DFT results

Task: estimate the one-shot HSE06 on r²SCAN+rVV10 orbitals and geometries result for the 6-cation-layer CeO2(100) slab (fluorite, Fm-3m) in vacuum (with 1 × (O replaced by NH) on each face per 29 Å² cell) (remark: not checked against measurements; sensitive to the arrangement of H; one-shot gaps come out too wide in this compound; the k-mesh can miss a band edge).
Answer: electron affinity averaged over both surfaces 2.91 eV and theoretical energy band gap (counting any surface states) 3.13 eV

Q: What does one-shot HSE06 on r²SCAN+rVV10 orbitals and geometries give for free-standing GeO2 in the rutile structure (P42/mnm, (110) slab, thickness = 8 cation layers) (bare) (remark: not checked against measurements; the k-mesh can miss a band edge)?
A: The electron affinity E_vac − E_C (bulk E_C, avg. of both faces) is 5.69 eV.

Task: estimate the one-shot HSE06 on r²SCAN+rVV10 orbitals and geometries result for free-standing SnO2 in the rutile structure (P42/mnm, (110) slab, thickness = 4 cation layers) (2×1 cell, with 2 NH3 taken up on each face per 43 Å² cell) (remark: not checked against measurements; sensitive to the arrangement of H; the k-mesh can miss a band edge).
Answer: electron affinity E_vac − E_C (bulk E_C, avg. of both faces) 3.60 eV

Q: What does one-shot HSE06 on r²SCAN+rVV10 orbitals and geometries give for a free-standing (110) film of 6 cation layers cut from rutile (P42/mnm) TiO2 (2×1 cell, bare, doped with 1 Ca for Ti and 1 O vacancy per 38 Å² cell, dopants in the second cation layer) (remark: not checked against measurements; includes a move of the O vacancy to the surface; one-shot gaps come out too wide in this compound; the k-mesh can miss a band edge)?
A: The dopant-side electron affinity is 4.04 eV, the E_vac − E_CBM at the far surface is 4.35 eV and the theoretical energy band gap (counting any surface states) is 3.98 eV.

Task: estimate the one-shot HSE06 on r²SCAN+rVV10 orbitals and geometries result for free-standing TiO2 in the rutile structure (P42/mnm, (110) slab, thickness = 6 cation layers) (2×1 cell, bare, doped with 1 Zr for Ti per 38 Å² cell, dopants in the second cation layer) (remark: not checked against measurements; one-shot gaps come out too wide in this compound; the k-mesh can miss a band edge).
Answer: dopant-side electron affinity 4.57 eV, E_vac − E_CBM at the far surface 4.35 eV and theoretical energy band gap (counting any surface states) 3.97 eV

Task: estimate the one-shot HSE06 on r²SCAN+rVV10 orbitals and geometries result for free-standing TiO2 in the rutile structure (P42/mnm, (101) slab, thickness = 6 cation layers) (2×1 cell, with 1 × (O replaced by 2 Cl) on each face per 50 Å² cell) (remark: not checked against measurements; one-shot gaps come out too wide in this compound; the k-mesh can miss a band edge).
Answer: electron affinity E_vac − E_C (bulk E_C, avg. of both faces) 4.98 eV

Task: estimate the one-shot HSE06 on r²SCAN+rVV10 orbitals and geometries result for a free-standing (011) film of 8 cation layers cut from polar orthorhombic (Pca21) Hf0.5Zr0.5O2 (polar axis c, Hf and Zr in alternate planes, with 3 × (O replaced by 2 F) on each face per 37 Å² cell) (remark: not checked against measurements; the k-mesh can miss a band edge).
Answer: depth of the bulk conduction band minimum below the vacuum level of the negative polar face 4.39 eV

Q: What does r²SCAN+rVV10 give for a free-standing (111) film of 5 cation layers cut from non-polar orthorhombic (Pbcn) ZrO2 (indexed on a 5.0 × 5.6 × 5.2 Å cell, with 2 × (O replaced by NH) on each face per 48 Å² cell) (remark: not checked against measurements; the Pbcn crystal isn't quite a minimum; it may have no barrier to the lower form; sensitive to the arrangement of H; only metastable; the k-mesh can miss a band edge)?
A: The electron affinity averaged over both surfaces is 1.95 eV and the theoretical energy band gap (counting any surface states) is 3.92 eV.

Q: What does one-shot HSE06 on r²SCAN+rVV10 orbitals and geometries give for a free-standing 4-cation-layer (10-10) slab of hexagonal P-3m1 La2O3 (indexed on a 3.9 × 3.9 × 6.1 Å cell, 2×1 cell, with 2 H2O taken up on each face per 48 Å² cell) (remark: not checked against measurements; sensitive to the arrangement of H; the k-mesh can miss a band edge)?
A: The χ (from bulk CBM, face with higher E_vac) is 0.86 eV and the E_ea relative to the bulk conduction-band edge (face with the lower vacuum energy) is 0.63 eV.

Task: estimate the r²SCAN+rVV10 result for an isolated slab of 6 cation layers cut parallel to the (100) plane of β-Ga2O3 (space group C2/m) (indexed on a 12.2 × 3.0 × 5.8 Å cell, 2×1 cell, with 5 H2O taken up on each face per 35 Å² cell) (remark: not checked against measurements; some molecules are loosely bound and turn easily; sensitive to the arrangement of H; the k-mesh can miss a band edge).
Answer: χ (from bulk CBM, face with higher E_vac) 2.81 eV and E_ea relative to the bulk conduction-band edge (face with the lower vacuum energy) 2.76 eV

Q: What does HSE06 on r²SCAN+rVV10 geometries give for the 2-cation-layer free-standing (0001) slab of hexagonal wurtzite AlN (P63mc) (2×2 cell, with 3 × (F⁻ added on the positive face and H⁺ added on the negative face) per 33 Å² cell) (remark: not checked against measurements; sensitive to the arrangement of H; the k-mesh can miss a band edge)?
A: The χ (bulk CBM, P⁺ surface) is 2.50 eV and the depth of the bulk conduction band minimum below the vacuum level of the negative polar face is -0.70 eV.

Q: What does one-shot HSE06 on r²SCAN+rVV10 orbitals and geometries give for a free-standing (110) film of 6 cation layers cut from rutile (P42/mnm) TiO2 (2×1 cell, bare, doped with 2 Gd for Ti and 1 O vacancy per 38 Å² cell, dopants in the middle layers) (remark: not checked against measurements; one-shot gaps come out too wide in this compound; the k-mesh can miss a band edge; 4f levels left out)?
A: The EA (higher-vacuum-level surface) is 5.00 eV, the lower-vacuum-level-side electron affinity is 4.26 eV and the theoretical energy band gap (counting any surface states) is 3.50 eV.